First-principles data

Mo2VSe2Te4 (space group P3m1), +1% biaxial strain in the (0001) plane by rev-vdW-DF2 -> net spin moment 0.09 μB/atom
Pd2USi2 (space group I4/mmm, No. 139), (001) biaxial strain, ε = +1.2% by LDA (VWN) -> net spin moment 0.00 μB/atom
TiMoZrHfO8 (space group P222, No. 16), uniaxial [010] strain of +1.6%, laterally clamped by GGA-PBEsol -> net spin moment 0.17 μB/atom
Bi2HoO4I (space group P4/mmm, No. 123) by DD-PBE0 -> net spin moment 0.50 μB/atom
CrCaCl6 (space group R-3, No. 148) by r²SCAN -> net spin moment 0.25 μB/atom
FeCrTa2 (space group P42/mmc, No. 131) by PBEsol+SOC -> net spin moment 0.07 μB/atom
CoRu4V5 (space group P4/mmm, No. 123), (001) biaxial strain, ε = -1.5% by GGA-PBEsol -> net spin moment 0.19 μB/atom
Ni5Ta (space group P4/mmm, No. 123) by r²SCAN -> net spin moment 0.24 μB/atom
TlOsCl6 (space group R-3m, No. 166) by LDA -> net spin moment 0.00 μB/atom
Pt5Cr (space group Pm, No. 6) by vdW-DF-C09 -> net spin moment 0.00 μB/atom
Fe3Pt12Al (space group P4/mmm) by HISS (remark: not the ground state) -> net spin moment 1.07 μB/atom
Ni2RuCo7 (space group P3m1, No. 156) by r²SCAN -> net spin moment 1.38 μB/atom